DFT results

Calculations on the neutral Seᵢ defect in ordered Cd₀.₆Zn₀.₄S₀.₂Se₀.₈ (Cm) (30-atom cell, from the pure elements) with DFT (LDA) (remark: doubtful: it includes the strain energy of another functional's geometry) yield a formation energy of 1.34 eV.
Calculations on the neutral V_Cu defect (next to 3 As) in ordered CaCuAs₀.₅Sb₀.₅ (P-6m2) (24-atom cell, from the pure elements) with r2SCAN+SOC yield a formation energy of -0.07 eV.
Calculations on the neutral Oᵢ defect in Rh₂IrHf (P4/mmm) (32-atom cell, from the pure elements) with DFT-r2SCAN yield a formation energy of -0.56 eV.
Calculations on a neutral N interstitial in Pd5CdP (P4/mmm) (28-atom cell, from the pure elements) with SevenNet-0 (machine-learned potential) yield a formation energy of 1.96 eV.
With DFT-HSE06, we obtain for the neutral Ta_W defect (site 1 of 4) in MoW₄Ta₂ (Cm) (28-atom cell, from the pure elements) (remark: doubtful: it includes the strain energy of another functional's geometry) a formation energy of -0.11 eV.
Calculations on the neutral V_Hf defect (site 3 of 3) in ordered Hf₀.₃₇₅Zr₀.₅Ti₀.₁₂₅N (Cm) (48-atom cell, from the pure elements) with PET-OMAD-S (machine-learned potential) yield a formation energy of 2.86 eV.
Calculations on the neutral V_Al defect in AlRh₄La₂Ge₃ (P-4m2) (40-atom cell, from the pure elements) with DFT-HSE06 (remark: doubtful: it includes the strain energy of another functional's geometry) yield a formation energy of 1.86 eV.
Calculations on the neutral v_Se defect (next to 1 Cr, 2 Ti and 1 V) in VTiCrSe₄ (P1) (35-atom cell, from the pure elements) with SevenNet-0 (machine-learned potential) yield a formation energy of 3.05 eV.
With r2SCAN+D3(BJ)-ATM, we obtain for the neutral V_O defect (4-fold site) in WSnCdO₆ (P4₂nm) (36-atom cell, from the pure elements) a formation energy of 4.01 eV.
Calculations on a neutral Ta-on-Cu antisite in TiTaCu2Ge4 (P4mm) (32-atom cell, from the pure elements) with DFT-PBEsol yield a formation energy of 1.53 eV.
Calculations on the neutral V_Al defect (8-fold site) in Al₃CoRu₂ (P4/mmm) (24-atom cell, from the pure elements) with DFT-HSE06 (remark: doubtful: it includes the strain energy of another functional's geometry) yield a formation energy of 5.51 eV.
Calculations on the neutral V_C defect (site 1 of 5) in Nb₂Si₃C₅ (P3m1) (40-atom cell, from the pure elements) with DFT-PBEsol yield a formation energy of 1.92 eV.
Calculations on the neutral W_Nb defect in WNb₂TaSe₈ (Imm2) (24-atom cell, from the pure elements) with r2SCAN+D3(BJ) (remark: doubtful: the cell's symmetry or starting geometry may have kept it from a lower structure) yield a formation energy of 1.08 eV.
With DFT-HSE06, we obtain for the neutral V_Al defect in AlWTi₂ (P4/mmm) (32-atom cell, from the pure elements) (remark: doubtful: it includes the strain energy of another functional's geometry) a formation energy of 3.46 eV.
Calculations on the neutral V_Ni defect (site 4 of 6) in ordered PtNi₃Ge₁.₅Si₂.₅ (Pm) (32-atom cell, from the pure elements) with DFT-PBEsol yield a formation energy of 1.90 eV.
With DFT-r2SCAN, we obtain for a neutral In vacancy (next to 1 P and 3 Sb) in InGaPSb (Cm) (36-atom cell, from the pure elements) a formation energy of 2.28 eV.
Calculations on the neutral Se_Sn defect (site 1 of 4) in Sn₄ZrS₇Se₃ (P3m1) (45-atom cell, from the pure elements) with r2SCAN+D3(BJ) yield a formation energy of 2.68 eV.
Calculations on the neutral Pᵢ defect in ordered Ga₀.₇₅Al₀.₂₅P₀.₆₂₅As₀.₃₇₅ (Pm) (32-atom cell, from the pure elements) with TM (remark: doubtful: it includes the strain energy of another functional's geometry) yield a formation energy of 2.59 eV.
Calculations on a neutral S vacancy (next to 2 Sb and 1 Y) in K2YSbS4 (P2/m) (32-atom cell, from the pure elements) with DFT-PBEsol yield a formation energy of 2.66 eV.
Calculations on a neutral Mo vacancy in B2 WMo (Pm-3m) (32-atom cell, Mo-rich) with DFT-HSE06 (remark: doubtful: it includes the strain energy of another functional's geometry) yield a formation energy of 4.12 eV.
With r2SCAN+rVV10, we obtain for the neutral Liᵢ defect in CdBeGe₂As₄ (I-4) (32-atom cell, from the pure elements) (remark: doubtful: it includes the strain energy of another functional's geometry) a formation energy of -0.07 eV.
Calculations on the neutral Znᵢ defect in ordered Cd₀.₄Zn₀.₆S₀.₄Te₀.₆ (R3m) (30-atom cell, from the pure elements) with PBEsol+D3 (remark: doubtful: it includes the strain energy of another functional's geometry) yield a formation energy of 1.12 eV.
Calculations on the neutral V_Si defect (next to 6 Ru and 3 Zr) in RuZrSi (Cc) (36-atom cell, from the pure elements) with PET-OMat-S (machine-learned potential) yield a formation energy of 3.27 eV.
Calculations on the neutral Ni_Si defect in Ni₅ZrSi (P4/mmm) (28-atom cell, from the pure elements) with DFT-r2SCAN yield a formation energy of 2.48 eV.